First-principles data

1. the aqueous cleavage of the Al-As bond of Al(OH)2(H2O)-AsH2 (a cluster model of AlAs) by HCl, 3 further explicit waters, etchant at 1 mol/L, its parts already together, direct path with no adduct: ωB97M-V/C-PCM//B3LYP-D4 (remark: this method missed its lab check; the change with temperature is unreliable; the metal has fewer neighbors than in many solids, so may react far more easily than its film; the metal may hold too few waters; ωB97M-V's barriers on metals are below measured ones) log₁₀(k<sub>TST</sub>/s⁻¹) per bond (80 °C, [preassociated etchant] = 1 M) 3.0
2. SiH<sub>2</sub>-Si bond along an edge of a ten-atom silicon cage with H caps, as on Si(100), under aqueous H<sub>2</sub>O<sub>2</sub>/HF oxidation, extra explicit H2O: 3, etchant: 1 M and preassociated, oxidation: single-step: r2SCAN-D4/SMD//B3LYP-D4 (remark: this method missed its lab check; the change with temperature is unreliable) log₁₀(k<sub>TST</sub>/s⁻¹) per bond (80 °C, [preassociated etchant] = 1 M) -1.0
3. aqueous Si–C hydrolysis by H2O in SiC or SiCO modeled as a SiF<sub>3</sub>-CH<sub>2</sub>Si(OH)<sub>3</sub> cluster, +3 explicit H2O, pure H2O, associative: ωB97M-V/C-PCM//B3LYP-D4 (remark: this method missed its lab check; the change with temperature is unreliable) base-10 logarithm of the per-bond Eyring rate (s⁻¹) in neat water at 80 °C -12.9, base-10 logarithm of the per-bond Eyring rate (s⁻¹) in neat water at 160 °C -9.7
4. HF<sub>2</sub>⁻ cleavage of Si-C in SiF<sub>3</sub>-CH<sub>2</sub>F(aq), a cluster model of a low-κ film as made or after plasma, 3 added explicit waters, c(etchant) = 1 mol/L, along the associative path: ωB97M-V/C-PCM//B3LYP-D4 (remark: this method missed its lab check; the change with temperature is unreliable) log₁₀(k<sub>TST</sub>/s⁻¹) per bond (80 °C, [etchant] = 1 M) -1.6
5. the aqueous cleavage of the Ge-H bond of GeH(SiH3)(OH)-H (a cluster model of SiGe) by OH⁻, 3 further explicit waters, etchant at 1 mol/L, associative path: ωB97M-V/SMD//B3LYP-D4 (remark: this method missed its lab check; rough, as its top isn't a saddle; ωB97M-V's barriers for Ge and SiGe are far above those from measured etch rates) log₁₀(k<sub>TST</sub>/s⁻¹) per bond (25 °C, [etchant] = 1 M) -3.9, log10 of the dilute-limit bimolecular TST rate constant per bond in M⁻¹ s⁻¹ at 25 °C -3.9
6. cleavage of the Zr-O bond in Zr(OH)<sub>3</sub>-OSi(OH)<sub>3</sub> (a model cluster for Zr silicate) by aqueous H<sub>3</sub>PO<sub>4</sub>, with 3 extra explicit water molecules and 1 M etchant, route where the new group first attaches to the metal: ωB97M-V/SMD//B3LYP-D4 (remark: this method missed its lab check; the metal has fewer neighbors than in many solids, so may react far more easily than its film; the metal may hold too few waters; ωB97M-V's barriers on metals are below measured ones; forms with a further bridge, which can be much lower, were left out) log₁₀(k<sub>TST</sub>/s⁻¹) per bond (25 °C, [etchant] = 1 M) 4.5
7. attack of HF<sub>2</sub>⁻ on SiF<sub>3</sub>-OSn(OH)<sub>3</sub> (a cluster representing tin silicate) that breaks the Si–O bond in water, 3 added explicit waters, c(etchant) = 1 mol/L, along the associative path: r2SCAN-D4/SMD//B3LYP-D4 (remark: this method missed its lab check; the change with temperature is unreliable; another path, with a much lower barrier, may be taken instead; the metal has fewer neighbors than in many solids, so may react far more easily than its film; the metal may hold too few waters; forms with a further bridge, which can be much lower, were left out) log₁₀(k<sub>TST</sub>/s⁻¹) per bond (80 °C, [etchant] = 1 M) 8.8
8. Si-Br cleavage by HF<sub>2</sub>⁻(aq) in SiH<sub>3</sub>-Br, 3 added explicit waters, c(etchant) = 1 mol/L, along the associative path: PBE0-D3(BJ)/SMD//B3LYP-D4 (remark: this method missed its lab check; rough, as its top isn't a saddle) log₁₀(k<sub>TST</sub>/s⁻¹) per bond (25 °C, [etchant] = 1 M) 8.0